Simulation summary

Within MACE-MPA-0 (machine-learned potential), LiNb₃O₁₂Sr₄ [Im3̄m] is found to have a formation energy from the elements of -2.90 eV/atom.

Within GGA-PBEsol, Cs3As [P63cm] is found to have a formation energy from the elements of -0.31 eV/atom.